DFT results

Compound, Symmetry, Case, Functional, Remark, Result
ruthenium silicide RuSi, Pm-3m, "vacancy-mediated migration of cadmium, Ru-substitutional, in a pair with V_Ru, rich limits at Δμi = 0 or zero vacancy formation energy, whichever is reached first, without other compounds", DFT (r2SCAN), this method missed its lab check; may not be converged with the cell's size; diffusion in real samples may be far faster, activation energy of diffusion with equilibrium vacancies (Ru-rich) 4.22 eV; activation energy of diffusion with equilibrium vacancies (Si-rich) 3.95 eV
intermetallic Ni2Al3, P-3m1, "vacancy-mediated migration of tin, from Sn_Ni plus V_Ni, ground-state pair has Sn moved to the Al sublattice, rich-limit chemical potentials from the elements or vanishing vacancy formation energy, competing compounds neglected", optB86b-vdW on r²SCAN geometries, the same calculation in r2SCAN missed its lab check; an upper bound; diffusion in real samples may be far faster, activation energy of diffusion with equilibrium vacancies (Ni-rich) 3.24 eV; activation energy of diffusion with equilibrium vacancies (Al-rich) 1.70 eV
Ag, Fm-3m, "vacancy-mediated migration of aluminum, substituting for Ag, as a complex with a vacant Ag site", RPBE on r²SCAN geometries, the same calculation in r2SCAN missed its lab check on differences between solutes, activation energy of diffusion with equilibrium vacancies 1.04 eV; activation energy of diffusion at a fixed vacancy concentration 0.41 eV
hafnium carbide HfC, Fm-3m, "vacancy-mediated migration of iridium, Hf-substitutional, in a pair with V_Hf, rich limits at Δμi = 0 or zero vacancy formation energy, whichever is reached first, without other compounds", PBEsol on r²SCAN geometries, the same calculation in r2SCAN missed its lab check; diffusion in real samples may be far faster, activation energy of diffusion with equilibrium vacancies (Hf-rich) 12.40 eV; activation energy of diffusion with equilibrium vacancies (C-rich) 11.19 eV
intermetallic NiAl, Pm-3m, "vacancy-mediated migration of lanthanum, Al-substitutional, in a pair with V_Al, rich limits at Δμi = 0 or zero vacancy formation energy, whichever is reached first, without other compounds", DFT (r2SCAN), this method missed its lab check; diffusion in real samples may be far faster, activation energy of diffusion with equilibrium vacancies (Ni-rich) 2.24 eV; activation energy of diffusion with equilibrium vacancies (Al-rich) 3.29 eV
TiN, Fm-3m, "Ca migration by the vacancy mechanism, on Ti's site, paired with a vacancy of Ti, rich limits set by the pure elements or spontaneous vacancies, ignoring other compounds", DFT (r2SCAN), this method missed its lab check; diffusion in real samples may be far faster, activation energy of diffusion with equilibrium vacancies (Ti-rich) 5.89 eV; activation energy of diffusion with equilibrium vacancies (N-rich) 3.68 eV
hafnium boride HfB2, P6/mmm, "vacancy-mediated migration of titanium, Hf-substitutional, in a pair with V_Hf, rich limits at Δμi = 0 or zero vacancy formation energy, whichever is reached first, without other compounds", DFT (r2SCAN), this method missed its lab check; may not be converged with the cell's size; diffusion in real samples may be far faster, activation energy of diffusion with equilibrium vacancies (Hf-rich) 10.92 eV; activation energy of diffusion with equilibrium vacancies (B-rich) 7.71 eV
zirconium carbide ZrC, Fm-3m, "vacancy-mediated migration of potassium, Zr-substitutional, in a pair with V_Zr, rich limits at Δμi = 0 or zero vacancy formation energy, whichever is reached first, without other compounds", PBEsol on r²SCAN geometries, the same calculation in r2SCAN missed its lab check; a lower path may be missing; diffusion in real samples may be far faster, activation energy of diffusion with equilibrium vacancies (Zr-rich) 7.94 eV; activation energy of diffusion with equilibrium vacancies (C-rich) 6.97 eV
Mo2C, Pbcn, "Nb migration by the vacancy mechanism, on Mo's site, paired with a vacancy of Mo, axes a < c < b, rich limits set by the pure elements or spontaneous vacancies, ignoring other compounds", PBEsol on r²SCAN geometries, the same calculation in r2SCAN missed its lab check; diffusion in real samples may be far faster, activation energy of diffusion with equilibrium vacancies (Mo-rich) 5.64 eV; activation energy of diffusion with equilibrium vacancies (C-rich) 5.34 eV
Zr, P63/mmc, "vacancy-mediated migration of platinum, substituting for Zr, as a complex with a vacant Zr site", DFT (r2SCAN), this method missed its lab check on differences between solutes, activation energy of diffusion with equilibrium vacancies 3.05 eV; activation energy of diffusion at a fixed vacancy concentration 0.76 eV
nickel silicide Ni2Si, Pnma, "vacancy-mediated migration of cadmium, substitutional on the Ni site, paired with a Ni vacancy, b < a < c setting, chemical potentials limited by the elemental phases or spontaneous vacancy formation, competing compounds neglected", PBEsol on r²SCAN geometries, the same calculation in r2SCAN missed its lab check; diffusion in real samples may be far faster, activation energy of diffusion with equilibrium vacancies (Ni-rich) 2.37 eV; activation energy of diffusion with equilibrium vacancies (Si-rich) 1.43 eV
Hf, P63/mmc, "vacancy-mediated migration of nickel, substituting for Hf, as a complex with a vacant Hf site", PBEsol on r²SCAN geometries, the same calculation in r2SCAN missed its lab check on differences between solutes, activation energy of diffusion with equilibrium vacancies 2.97 eV; activation energy of diffusion at a fixed vacancy concentration 0.62 eV
intermetallic Ru2Al3, I4/mmm, "vacancy-mediated migration of magnesium, Al-substitutional, in a pair with V_Al, rich limits at Δμi = 0 or zero vacancy formation energy, whichever is reached first, without other compounds", optB86b-vdW on r²SCAN geometries, the same calculation in r2SCAN missed its lab check; an upper bound; diffusion in real samples may be far faster, activation energy of diffusion with equilibrium vacancies (Ru-rich) 2.73 eV; activation energy of diffusion with equilibrium vacancies (Al-rich) 3.85 eV
titanium silicide TiSi2, Cmcm, "vacancy-mediated migration of tantalum, replacing titanium, paired with a titanium vacancy, axes a < c < b, rich limits from the pure elements or spontaneous vacancy formation, competing compounds not considered", RPBE on r²SCAN geometries, the same calculation in r2SCAN missed its lab check; an upper bound; diffusion in real samples may be far faster, activation energy of diffusion with equilibrium vacancies (Ti-rich) 7.35 eV; activation energy of diffusion with equilibrium vacancies (Si-rich) 5.98 eV
niobium nitride NbN, P-6m2, "vacancy-mediated migration of calcium, Nb-substitutional, in a pair with V_Nb, rich limits at Δμi = 0 or zero vacancy formation energy, whichever is reached first, without other compounds", RPBE on r²SCAN geometries, the same calculation in r2SCAN missed its lab check; a structure wasn't relaxed in its final electronic state; diffusion in real samples may be far faster, activation energy of diffusion with equilibrium vacancies (Nb-rich) 5.25 eV; activation energy of diffusion with equilibrium vacancies (N-rich) 3.34 eV
intermetallic Mo3Al, Pm-3n, "vacancy-mediated migration of ruthenium, Mo-substitutional, in a pair with V_Mo, rich limits at Δμi = 0 or zero vacancy formation energy, whichever is reached first, without other compounds", DFT (r2SCAN), this method missed its lab check; an upper bound; diffusion in real samples may be far faster, activation energy of diffusion with equilibrium vacancies (Mo-rich) 6.41 eV; activation energy of diffusion with equilibrium vacancies (Al-rich) 6.07 eV
intermetallic ScAl, Pm-3m, "vacancy-mediated migration of vanadium, Sc-substitutional, in a pair with V_Sc, rich limits at Δμi = 0 or zero vacancy formation energy, whichever is reached first, without other compounds", PBEsol on r²SCAN geometries, "the same calculation in r2SCAN missed its lab check; the whole cell distorts, so it may depend on the cell's size; an upper bound; diffusion in real samples may be far faster", activation energy of diffusion with equilibrium vacancies (Sc-rich) 2.68 eV; activation energy of diffusion with equilibrium vacancies (Al-rich) 1.75 eV
VN, P-6m2, "Ni migration by the vacancy mechanism, on N's site, paired with a vacancy of N, rich limits set by the pure elements or spontaneous vacancies, ignoring other compounds", RPBE on r²SCAN geometries, the same calculation in r2SCAN missed its lab check; a lower path may be missing; diffusion in real samples may be far faster, activation energy of diffusion with equilibrium vacancies (V-rich) 3.13 eV; activation energy of diffusion with equilibrium vacancies (N-rich) 5.07 eV
Nb, Im-3m, "vacancy-mediated migration of silver, substituting for Nb, as a complex with a vacant Nb site", DFT (r2SCAN), this method missed its lab check on differences between solutes, activation energy of diffusion with equilibrium vacancies 3.50 eV; activation energy of diffusion at a fixed vacancy concentration 0.71 eV
Ti2CN, I41/amd, "vacancy-mediated migration of chromium, ordered alloy, substitutional on the Ti site, paired with a Ti vacancy", PBEsol on r²SCAN geometries, the same calculation in r2SCAN missed its lab check; diffusion in real samples may be far faster, activation energy of diffusion with equilibrium vacancies (against bulk Ti) 10.06 eV
hafnium nitride HfN, Fm-3m, "vacancy-mediated migration of osmium, N-substitutional, in a pair with V_N, rich limits at Δμi = 0 or zero vacancy formation energy, whichever is reached first, without other compounds", optB86b-vdW on r²SCAN geometries, the same calculation in r2SCAN missed its lab check; diffusion in real samples may be far faster, activation energy of diffusion with equilibrium vacancies (Hf-rich) 3.17 eV; activation energy of diffusion with equilibrium vacancies (N-rich) 4.83 eV
titanium silicide TiSi, Pnma, "vacancy-mediated migration of cobalt, substituting for Si, with an Si vacancy partner, cell setting b < c < a, rich conditions bounded by the elemental phases or by spontaneous vacancy formation, other compounds neglected", optB86b-vdW on r²SCAN geometries, the same calculation in r2SCAN missed its lab check; diffusion in real samples may be far faster, activation energy of diffusion with equilibrium vacancies (Ti-rich) 3.63 eV; activation energy of diffusion with equilibrium vacancies (Si-rich) 5.18 eV
titanium tantalum nitride TiTaN2, I41/amd, "vacancy-mediated migration of germanium, ordered alloy, substitutional on the N site, paired with a N vacancy", DFT (r2SCAN), this method missed its lab check; diffusion in real samples may be far faster, activation energy of diffusion with equilibrium vacancies (against N2) 4.20 eV
W, Pm-3n, "vacancy-mediated migration of molybdenum, substituting for W, as a complex with a vacant W site", RPBE on r²SCAN geometries, the same calculation in r2SCAN missed its lab check on differences between solutes, activation energy of diffusion with equilibrium vacancies 6.19 eV; activation energy of diffusion at a fixed vacancy concentration 2.72 eV